DFT results

TiO2 in the rutile structure with Be on 1 of the Ti sites and 1 O site left vacant in 12 formula units, space group P1, lowest-energy configuration sampled, fully relaxed at zero pressure, a ≤ b in the parent rutile frame by DFT-LDA (remark: the same calculation in PBEsol on the r2SCAN+rVV10 structure missed its lab check) => optical dielectric constant ε_opt (E ∥ a) 6.48, high-frequency dielectric constant along b 6.46, high-frequency relative permittivity parallel to the c axis 7.62
defective SrTiO3 in the perovskite structure with 1 O vacancy and 2 Sr-site Na per 4 f.u., lowest-energy configuration found, zero stress, space group Cm, pseudocubic axes with a ≤ b ≤ c by PBEsol on r2SCAN+rVV10 geometries (remark: this method missed its lab check) => optical dielectric constant ε_opt (E ∥ a) 5.31, high-frequency dielectric constant along b 4.89, high-frequency relative permittivity parallel to the c axis 4.64
rutile TiO2 codoped with 1 Ga_Ti and 1 P_Ti per 8 f.u., lowest-energy arrangement identified, zero stress, space group Cm (No. 8), axes of the ideal rutile cell with a ≤ b by PBEsol on r2SCAN+rVV10 geometries (remark: this method missed its lab check; functionals give different space groups) => optical dielectric constant ε_opt (E ∥ a) 6.13, high-frequency dielectric constant along b 6.13, high-frequency relative permittivity parallel to the c axis 7.45
SrTiO3-based perovskite alloy with 2 La on the Sr sublattice and 2 Ga on the Ti sublattice per 8 formula units, one quasi-random cell, stress-free, space group Amm2, pseudocubic axes a ≤ b ≤ c by DFT-LDA (remark: the same calculation in PBEsol on the r2SCAN+rVV10 structure missed its lab check) => optical dielectric constant ε_opt (E ∥ a) 5.82, high-frequency dielectric constant along b 5.79, high-frequency relative permittivity parallel to the c axis 5.79
perovskite CaTiO3 with 1 Ga for Ti and 1 Nb for Ti in 8 formula units, lowest arrangement found, stress-free, space group P1, pseudocubic axes a ≤ b ≤ c by PBEsol on r2SCAN+rVV10 geometries (remark: this method missed its lab check) => optical dielectric constant ε_opt (E ∥ a) 5.85, high-frequency dielectric constant along b 5.90, high-frequency relative permittivity parallel to the c axis 5.83
16-formula-unit anatase TiO2 cell containing 2 La_Ti and 1 oxygen vacancy (V_O), stress-free Pm cell, most stable ordering found, in the frame of the ideal anatase cell with a ≤ b by DFT-LDA (remark: the same calculation in PBEsol on the r2SCAN+rVV10 structure missed its lab check; the anatase cell is partly reconstructed; functionals give different space groups) => optical dielectric constant ε_opt (E ∥ a) 6.51, high-frequency dielectric constant along b 6.11, high-frequency relative permittivity parallel to the c axis 5.83
SrTiO3 perovskite with 1 Ti on Sr sites and 1 strontium vacancy per 4 f.u., minimum-energy configuration among those sampled, fully optimized, P1 symmetry, a ≤ b ≤ c in pseudocubic notation by r2SCAN+rVV10 (remark: not checked against measurements; from finite fields, so perhaps 2-3% low) => optical dielectric constant ε_opt (E ∥ a) 4.95, high-frequency dielectric constant along b 4.90, high-frequency relative permittivity parallel to the c axis 4.59
Sr4Ti3O10 (Ruddlesden-Popper), (001) film at -3% biaxial strain, space group Cmce, the ideal Ruddlesden-Popper cell's axes a ≤ b by DFT (PBEsol) (remark: the same calculation in PBEsol on the r2SCAN+rVV10 structure missed its lab check; the Ruddlesden-Popper cell can't hold tilts that may lower it) => optical dielectric constant ε_opt (E ∥ a) 5.82, high-frequency dielectric constant along b 5.82, high-frequency relative permittivity parallel to the c axis 5.43
rutile TiO2 codoped with 4 Sc_Ti and 4 Ta_Ti per 8 f.u., minimum-energy configuration among those sampled, fully optimized, P-421m symmetry, axes as in undistorted rutile, ordered a ≤ b by DFT-LDA (remark: the same calculation in PBEsol on the r2SCAN+rVV10 structure missed its lab check) => optical dielectric constant ε_opt (E ∥ a) 5.21, high-frequency dielectric constant along b 5.21, high-frequency relative permittivity parallel to the c axis 5.67
perovskite-phase CaTiO3, (001) film clamped to the lattice of SrRuO3, space group Pmn21, pseudocubic axes a ≤ b by PBEsol on r2SCAN+rVV10 geometries (remark: this method missed its lab check) => optical dielectric constant ε_opt (E ∥ a) 5.64, high-frequency dielectric constant along b 5.64, high-frequency relative permittivity parallel to the c axis 6.02
anatase-phase TiO2 in which silicon replaces 2 of the titanium atoms in 8 formula units, one SQS realization, zero-stress geometry, s.g. C2/m, axes in the parent anatase setting with a ≤ b by DFT (PBEsol) (remark: the same calculation in PBEsol on the r2SCAN+rVV10 structure missed its lab check) => optical dielectric constant ε_opt (E ∥ a) 5.91, high-frequency dielectric constant along b 5.98, high-frequency relative permittivity parallel to the c axis 5.74
perovskite-phase SrTiO3, (110) film clamped to the lattice of SrIrO3, space group Cc, pseudocubic axes a ≤ b by DFT-LDA (remark: the same calculation in PBEsol on the r2SCAN+rVV10 structure missed its lab check) => optical dielectric constant ε_opt (E ∥ a) 6.28, high-frequency dielectric constant along b 6.28, high-frequency relative permittivity parallel to the c axis 6.17